formula, functional, result
7 um 3C-AlGaN2 with 2E15/cm3 doping, Quantum ESPRESSO (PBE), breakdown voltage 1410 V; log10 of the tunneling current density at breakdown -8.29 A/cm²; field giving 10⁴ impact ionizations per electron per centimeter 3.22 MV/cm; minimum hole energy for impact ionisation 3.75 eV
"1.6 µm, 1×10¹⁵ cm⁻³ doped GeSi layer", diode avalanche simulation with ionisation coefficients from HSE06-matched PBE bands and PBE phonons, breakdown voltage 42.6 V
20-micrometre-thick layer of 4H Al3InN4 containing 4 × 10¹⁵ dopant atoms per cubic centimetre, Quantum ESPRESSO (PBE), breakdown voltage 6700 V; log10 of the tunneling current density at breakdown 7.74 A/cm²; field giving 10⁴ impact ionizations per electron per centimeter 4.23 MV/cm; minimum hole energy for impact ionisation 2.22 eV
"40 µm of 3C-AlGaN2, doped to 2e15 cm⁻³", "PBE bands corrected to HSE06 with PBE electron-phonon scattering, in energy-diffusion and device equations", breakdown voltage 7030 V; critical field Ec 2.58 MV/cm
20 um 3C-BP with 3E15/cm3 doping, Quantum ESPRESSO (PBE), breakdown voltage 362 V; critical field Ec 0.646 MV/cm; field giving 10⁴ impact ionizations per electron per centimeter 0.762 MV/cm; electron drift velocity under breakdown conditions 1.33 10⁷ cm/s
"0.8 µm, 1×10¹⁵ cm⁻³ doped In2AsP layer", VASP (mBJ), breakdown voltage 31.6 V; log10 of the tunneling current density at breakdown -5.72 A/cm²; electron-initiated impact ionisation threshold 3.02 eV; electron drift velocity under breakdown conditions 0.459 10⁷ cm/s
"0.9 µm, 1×10¹⁵ cm⁻³ doped Ga2AsP layer", diode avalanche simulation with ionisation coefficients from HSE06-matched PBE bands and PBE phonons, breakdown voltage 39.7 V
"0.5 µm of In4AsP3, doped to 1e15 cm⁻³", VASP (PBE), breakdown voltage 15.9 V; log10 of the tunneling current density at breakdown 4.92 A/cm²; electron-initiated impact ionisation threshold 2.70 eV; electron drift velocity under breakdown conditions 0.576 10⁷ cm/s
10 um 3C-BN with 2E15/cm3 doping, Quantum ESPRESSO (PBE), breakdown voltage 3450 V; electron drift velocity under breakdown conditions 1.67 10⁷ cm/s; minimum hole energy for impact ionisation 6.37 eV
1.4 µm thick GaP layer with a doping concentration of 1.5 × 10¹⁶ cm⁻³, VASP (mBJ), breakdown voltage 69.8 V; electron-initiated impact ionisation threshold 3.45 eV
0.97 µm thick Ga3InP4 layer with a doping concentration of 1 × 10¹⁶ cm⁻³, VASP (PBE), breakdown voltage 43.4 V; log10 of the tunneling current density at breakdown -11.6 A/cm²; E-field for a hole avalanche coefficient βp of 10⁴ cm⁻¹ 0.428 MV/cm
"0.8 µm, 1×10¹⁵ cm⁻³ doped Ga4AsP3 layer", VASP (PBE), breakdown voltage 32.6 V; log10 of the tunneling current density at breakdown -19.6 A/cm²; electron-initiated impact ionisation threshold 2.76 eV; electron drift velocity under breakdown conditions 0.670 10⁷ cm/s
"wz-GaN (thickness t = 6 µm, doping N = 1 × 10¹⁶ cm⁻³)", Quantum ESPRESSO (PBE), breakdown voltage 742 V; log10 of the tunneling current density at breakdown -1.85 A/cm²; minimum hole energy for impact ionisation 2.93 eV
"1.15 µm, 1×10¹⁵ cm⁻³ doped Al2Ga2As3P layer", diode avalanche simulation with ionisation coefficients from HSE06-matched PBE bands and PBE phonons, breakdown voltage 51.5 V
"0.8 µm of AlGaP2, doped to 1e16 cm⁻³", VASP (PBE), breakdown voltage 40.6 V; E-field for a hole avalanche coefficient βp of 10⁴ cm⁻¹ 0.514 MV/cm
20 um 3C-BP with 2E15/cm3 doping, Quantum ESPRESSO (PBE), breakdown voltage 489 V; critical field Ec 0.614 MV/cm; field giving 10⁴ impact ionizations per electron per centimeter 0.762 MV/cm
1.4 µm thick AlInAs2 layer with a doping concentration of 3 × 10¹⁶ cm⁻³, VASP (mBJ), breakdown voltage 44.3 V; log10 of the tunneling current density at breakdown -12.8 A/cm²; electron-initiated impact ionisation threshold 3.06 eV; electron drift velocity under breakdown conditions 0.478 10⁷ cm/s; E-field for a hole avalanche coefficient βp of 10⁴ cm⁻¹ 0.511 MV/cm
20 µm thick 2H-C layer doped at 2.8 × 10¹⁶ cm⁻³, VASP (PBE), breakdown voltage 1100 V; electron drift velocity under breakdown conditions 1.47 10⁷ cm/s
"0.7 µm of AlInP2, doped to 1e15 cm⁻³", VASP (PBE), breakdown voltage 43.1 V; log10 of the tunneling current density at breakdown -14.7 A/cm²; electron-initiated impact ionisation threshold 2.82 eV; E-field for a hole avalanche coefficient βp of 10⁴ cm⁻¹ 0.617 MV/cm
0.6 µm thick GaAs layer with a doping concentration of 3 × 10¹⁶ cm⁻³, diode avalanche simulation with ionisation coefficients from HSE06-matched PBE bands and PBE phonons, breakdown voltage 19.6 V
"1.15 µm, 1×10¹⁵ cm⁻³ doped InP layer", VASP (PBE), breakdown voltage 40.3 V; log10 of the tunneling current density at breakdown 1.35 A/cm²; electron-initiated impact ionisation threshold 2.79 eV; electron drift velocity under breakdown conditions 0.636 10⁷ cm/s
"0.5 µm, 1×10¹⁵ cm⁻³ doped AlGa2InAs3P layer", VASP (PBE), breakdown voltage 19.0 V; log10 of the tunneling current density at breakdown 0.295 A/cm²; electron-initiated impact ionisation threshold 2.47 eV; electron drift velocity under breakdown conditions 0.531 10⁷ cm/s
"wz-AlGa3N4 (thickness t = 10 µm, doping N = 5 × 10¹⁶ cm⁻³)", VASP (PBE), breakdown voltage 510 V; log10 of the tunneling current density at breakdown -1.22 A/cm²; field giving 10⁴ impact ionizations per electron per centimeter 3.73 MV/cm; electron drift velocity under breakdown conditions 0.898 10⁷ cm/s; minimum hole energy for impact ionisation 3.58 eV
"1 µm, 1×10¹⁵ cm⁻³ doped Al2In2As3Sb layer", VASP (PBE), breakdown voltage 20.9 V; log10 of the tunneling current density at breakdown 5.80 A/cm²; electron drift velocity under breakdown conditions 0.527 10⁷ cm/s; E-field for a hole avalanche coefficient βp of 10⁴ cm⁻¹ 0.245 MV/cm